Simulation summary

## BaN<sub>4</sub>Si<sub>2</sub>Sr [Pbca, no. 61]
r2SCAN+rVV10 results
crystallographic density D<sub>x</sub>: 5.13 g/cm^3
energy relative to competing phases: 68 meV per atom
atomisation energy per atom: 5.51 eV per atom

## CN<sub>2</sub>Si<sub>2</sub>Zn [P6<sub>3</sub>mc, no. 186]
r2SCAN+rVV10 results
crystallographic density D<sub>x</sub>: 4.36 g/cm^3
energy relative to competing phases: 71 meV per atom
atomisation energy per atom: 5.53 eV per atom

## BiGa<sub>15</sub>Sb<sub>16</sub> [I-43m, no. 217]
r2SCAN+rVV10 results
crystallographic density D<sub>x</sub>: 5.64 g/cm^3
energy relative to competing phases: 44 meV per atom
atomisation energy per atom: 3.03 eV per atom

## AsMn<sub>2</sub>Sb [P-6m2, no. 187]
r²SCAN results
crystallographic density D<sub>x</sub>: 6.49 g/cm^3
energy relative to competing phases: 38 meV per atom
atomisation energy per atom: 3.27 eV per atom
DOS(E<sub>F</sub>): 0.42 per eV per atom

## InMgNiO<sub>6</sub>Rh [R3, no. 146]
r²SCAN results
crystallographic density D<sub>x</sub>: 6.30 g/cm^3
atomisation energy per atom: 4.65 eV per atom

## VMnP [Pnma]
r²SCAN results
crystallographic density D<sub>x</sub>: 6.34 g/cm^3
energy relative to competing phases: -39 meV per atom
atomisation energy per atom: 4.51 eV per atom
DOS(E<sub>F</sub>): 0.60 per eV per atom

## HfHo<sub>2</sub>Os<sub>2</sub>Re<sub>6</sub>Sc [P3m1, no. 156]
r²SCAN results
crystallographic density D<sub>x</sub>: 16.20 g/cm^3
energy relative to competing phases: 23 meV per atom
DOS(E<sub>F</sub>): 0.83 per eV per atom

## GeKNa<sub>3</sub>Nb<sub>2</sub>O<sub>12</sub>Te [C2/m, no. 12]
GGA-PBEsol results
crystallographic density D<sub>x</sub>: 4.23 g/cm^3
energy relative to competing phases: 90 meV per atom

## ZrTe (zirconium monotelluride) [P-3m1, no. 164]
r²SCAN results
crystallographic density D<sub>x</sub>: 6.92 g/cm^3
energy relative to competing phases: 148 meV per atom
atomisation energy per atom: 4.87 eV per atom
DOS(E<sub>F</sub>): 0.60 per eV per atom

## Al<sub>2</sub>GaHf [I4/mmm, no. 139]
r²SCAN results
crystallographic density D<sub>x</sub>: 7.38 g/cm^3
energy relative to competing phases: -9 meV per atom
atomisation energy per atom: 4.55 eV per atom
DOS(E<sub>F</sub>): 0.27 per eV per atom

## GePdSe [P2<sub>1</sub>3, no. 198]
r²SCAN results
crystallographic density D<sub>x</sub>: 7.62 g/cm^3
atomisation energy per atom: 3.91 eV per atom

## O<sub>12</sub>PtTi<sub>5</sub> [F222, no. 22]
r2SCAN+U results
crystallographic density D<sub>x</sub>: 4.98 g/cm^3
energy relative to competing phases: 66 meV per atom

## Be<sub>3</sub>Ni [Pmma, no. 51]
r²SCAN results
crystallographic density D<sub>x</sub>: 4.27 g/cm^3
energy relative to competing phases: 9 meV per atom
atomisation energy per atom: 4.30 eV per atom
DOS(E<sub>F</sub>): 0.21 per eV per atom

## Tc<sub>2</sub>Zr [Fd-3m, no. 227]
r²SCAN results
crystallographic density D<sub>x</sub>: 9.34 g/cm^3
energy relative to competing phases: 25 meV per atom
atomisation energy per atom: 6.39 eV per atom
DOS(E<sub>F</sub>): 1.19 per eV per atom

## Ba<sub>15</sub>O<sub>128</sub>Sb<sub>2</sub>Se<sub>15</sub>V<sub>32</sub> [Pm, no. 6]
r²SCAN results
crystallographic density D<sub>x</sub>: 4.39 g/cm^3
energy relative to competing phases: 13 meV per atom
atomisation energy per atom: 5.35 eV per atom

## Bi<sub>3</sub>Rh [Pnma, no. 62]
rev-vdW-DF2 results
crystallographic density D<sub>x</sub>: 11.10 g/cm^3
energy relative to competing phases: 13 meV per atom
DOS(E<sub>F</sub>): 0.57 per eV per atom
experimental value: density = 11.34 g/cm³ (powder, 293 K, annealed at 250 C, immersion in CCl4)

## F<sub>8</sub>MnTi [C2/m, no. 12]
r2SCAN+rVV10 results
crystallographic density D<sub>x</sub>: 3.60 g/cm^3
energy relative to competing phases: 60 meV per atom
atomisation energy per atom: 4.62 eV per atom

## AsGaLi<sub>4</sub>S<sub>8</sub>Zn<sub>2</sub> [C2, no. 5]
r2SCAN+rVV10 results
crystallographic density D<sub>x</sub>: 2.92 g/cm^3
energy relative to competing phases: 36 meV per atom
atomisation energy per atom: 3.50 eV per atom

## BaZn3Al2 [Cmcm]
r²SCAN results
crystallographic density D<sub>x</sub>: 5.26 g/cm^3
energy relative to competing phases: 38 meV per atom
atomisation energy per atom: 2.51 eV per atom
DOS(E<sub>F</sub>): 0.17 per eV per atom

## Mo<sub>4</sub>ScZr [F-43m, no. 216]
r²SCAN results
crystallographic density D<sub>x</sub>: 7.93 g/cm^3
energy relative to competing phases: 3 meV per atom
atomisation energy per atom: 5.42 eV per atom
DOS(E<sub>F</sub>): 0.73 per eV per atom

## Mn2Fe5OF2 [P2/m]
r²SCAN results
crystallographic density D<sub>x</sub>: 5.59 g/cm^3
energy relative to competing phases: 302 meV per atom
atomisation energy per atom: 4.39 eV per atom
DOS(E<sub>F</sub>): 0.33 per eV per atom

## GeHfTe [P4/nmm, no. 129]
r²SCAN results
crystallographic density D<sub>x</sub>: 8.86 g/cm^3
energy relative to competing phases: -25 meV per atom
atomisation energy per atom: 4.96 eV per atom
DOS(E<sub>F</sub>): 0.20 per eV per atom
experimental value: density = 9.88 g/cm³ (tetragonal, X-ray density)

## Cu<sub>5</sub>NaS<sub>3</sub> [P6<sub>3</sub>22, no. 182]
r²SCAN results
crystallographic density D<sub>x</sub>: 5.01 g/cm^3
energy relative to competing phases: -15 meV per atom
atomisation energy per atom: 3.71 eV per atom
DOS(E<sub>F</sub>): 0.06 per eV per atom

## I<sub>2</sub>Na<sub>2</sub>SrTe [I4/mmm, no. 139]
r2SCAN+rVV10 results
crystallographic density D<sub>x</sub>: 4.11 g/cm^3
energy relative to competing phases: 28 meV per atom
atomisation energy per atom: 3.23 eV per atom

## Al<sub>4</sub>C<sub>14</sub>Nb<sub>4</sub>Si<sub>7</sub> [P3m1, no. 156]
r²SCAN results
crystallographic density D<sub>x</sub>: 4.45 g/cm^3
energy relative to competing phases: 51 meV per atom
atomisation energy per atom: 6.51 eV per atom
DOS(E<sub>F</sub>): 0.09 per eV per atom

## calcite-type GaBO3 [R-3c]
r²SCAN results
crystallographic density D<sub>x</sub>: 4.98 g/cm^3
energy relative to competing phases: -28 meV per atom
atomisation energy per atom: 5.85 eV per atom

## In<sub>4</sub>SnTe<sub>4</sub> [I-43m, no. 217]
r2SCAN+rVV10 results
crystallographic density D<sub>x</sub>: 5.23 g/cm^3
energy relative to competing phases: 45 meV per atom
atomisation energy per atom: 3.02 eV per atom

## CsPt<sub>5</sub>SnTe<sub>2</sub> [Cmmm, no. 65]
r²SCAN results
crystallographic density D<sub>x</sub>: 11.44 g/cm^3
energy relative to competing phases: 66 meV per atom
atomisation energy per atom: 4.58 eV per atom
DOS(E<sub>F</sub>): 0.28 per eV per atom

## Al<sub>3</sub>NiO<sub>10</sub>Si<sub>2</sub> [Pca2<sub>1</sub>, no. 29]
r²SCAN results
crystallographic density D<sub>x</sub>: 3.51 g/cm^3
energy relative to competing phases: 38 meV per atom
atomisation energy per atom: 6.14 eV per atom

## Mg2Zr3N5 [Cmmm]
r²SCAN results
crystallographic density D<sub>x</sub>: 5.67 g/cm^3
energy relative to competing phases: 5 meV per atom
atomisation energy per atom: 6.13 eV per atom
DOS(E<sub>F</sub>): 0.11 per eV per atom

## InScTe<sub>3</sub> [Pnma, no. 62]
r²SCAN results
crystallographic density D<sub>x</sub>: 5.09 g/cm^3
atomisation energy per atom: 3.60 eV per atom

## Cu<sub>9</sub>La<sub>2</sub>O<sub>36</sub>Ru<sub>4</sub>Ti<sub>8</sub> [Immm, no. 71]
r²SCAN results
crystallographic density D<sub>x</sub>: 6.00 g/cm^3
energy relative to competing phases: 24 meV per atom
atomisation energy per atom: 5.67 eV per atom
DOS(E<sub>F</sub>): 0.16 per eV per atom